DFT results

According to DFT-LDA, ordered TiSe0.5S0.5 (No. 25) (+2.4% (010) biaxial strain) (remark: doubtful) has a density of electronic states g(E) within roughly 0.2 eV on either side of the Fermi level of 0.197 states/eV per atom.

According to PBE+U, a sheet of CdMnCl4 (-2% uniaxial strain in its plane, at right angles to a shortest lattice vector) has a maximum site-projected spin moment of 4.641 Bohr magnetons.

According to Stillinger-Weber (force field), a sheet of WS2 (+0.75% biaxial strain in its plane) has a strain energy E_s of 1.475 meV/atom and an average in-plane stress σ_2D (+ tensile, − compressive) of 1.115 N/m.

At the r2SCAN meta-GGA level, Cu4MgSi (P-6m2) (at 10 GPa) shows a cell volume per atom of 11.7 A^3/atom.

At the DFT (PBEsol) level, NiAs-type SnCu (P63/mmc) (-4.5% uniaxial strain along [0001], other dimensions held) (remark: without LO-TO splitting) shows a highest optical phonon frequency at Γ of 300 cm⁻¹.

At the PBE+D3(BJ) level, orthorhombic tridymite (SiO2) (No. 20) shows a calculated VBM–CBM gap of 5.69 eV. When SiO2 (phase not stated) is measured, the band gap is 9.0 eV (indirect).

According to DFT (PBEsol), Sr2PdTeO6 (I4/m) has a calculated density of 6.331 g/cm3, a mean NN distance of 2.097 Å, a length of lattice vector a of 5.391 Å, a c lattice constant of 9.118 Å and a mean distance between the palladium site and the 6 closest atoms of 2.216 Å.

According to DFT (PBE), ordered In0.5Al0.5P0.5Sb0.5 (No. 25) has a calculated lowest direct bandgap of 0.218 eV.

According to DFT (PBE), Sn2KRbO3 (No. 166) (-0.5% (0001) biaxial strain) has a strain energy E_s of 0.344 meV/atom and a direction-averaged in-plane stress σ_ip (positive for tension) of -0.466 GPa.

At the DFT (PBEsol) level, CoFe (P-3m1) (-0.5% biaxial strain in the (10-10) plane) (remark: doubtful) shows a net spin moment of 0.00 μB/atom. Experiment gives unstrained CoFe (CuZn type, Pm-3m) a saturation moment per atom of 2.35 μB (0 K, ordered state).

According to DFT (PBEsol), Co3ScB2 (No. 191) has a calculated VBM–CBM gap of 0.00 eV.

According to DFT (PBE), Al2PtCo (No. 123) (in the unit cell of CoNiAl2) has a density of electronic states g(E) within roughly 0.2 eV on either side of the Fermi level of 0.391 states/eV per atom, a mean magnitude of the group velocity on the Fermi surface of 5.649 10⁵ m/s, a spin polarization ratio near the Fermi energy of 7.34 % and a maximum site-projected spin moment of 0.701 Bohr magnetons.